First-principles data

At the B3LYP-D4/C-PCM with 12 explicit outer waters level, aqueous-phase [Cu(C₂HO₄)(H₂O)₂] (roughly seesaw, singlet, ligand bound by 2 carboxyl O, protonated at carboxyl O; ligand, in any protonation state: oxalate) shows a mean bond length from Cu to the ligand's carboxyl O of 2.264 Å, a mean bond length from Cu to water of 2.113 Å, a number of hydrogen bonds donated to the outer waters of 4 and a number of hydrogen bonds accepted from the outer waters of 4. At the B3LYP-D4/C-PCM with 12 explicit outer waters level, aqueous-phase [Cu(C₄H₅NO₄)(H₂O)₃] (octahedral, doublet, ligand bound by 1 amine N and 2 carboxyl O; ligand, in any protonation state: iminodiacetate) shows a mean bond length from Cu to the ligand's carboxyl O of 2.008 Å, a mean bond length from Cu to the ligand's amine N of 2.004 Å, a mean bond length from Cu to water of 2.311 Å, a number of hydrogen bonds donated to the outer waters of 7 and a number of hydrogen bonds accepted from the outer waters of 8. According to B3LYP-D4/C-PCM with 12 explicit outer waters, aqueous [Cu(C4H5O6)(H2O)5]⁺ (octahedral, doublet, ligand bound by 1 carboxyl O, protonated at alcohol O ×2 and carboxyl O; ligand, in any protonation state: L-tartrate) has a mean bond length from Cu to the ligand's carboxyl O of 1.962 Å, a mean bond length from Cu to water of 2.183 Å, a number of hydrogen bonds donated to the outer waters of 9 and a number of hydrogen bonds accepted from the outer waters of 5. According to B3LYP-D4/C-PCM with 12 explicit outer waters, the [Cu(C₂O₄)(OH)]²⁻ dianion in the aqueous phase (linear, singlet, ligand bound by 1 carboxyl O; ligand, in any protonation state: oxalate) has a mean bond length from Cu to the ligand's carboxyl O of 1.888 Å, a mean bond length from Cu to hydroxide of 1.857 Å, a number of hydrogen bonds donated to the outer waters of 0.00 and a number of hydrogen bonds accepted from the outer waters of 9.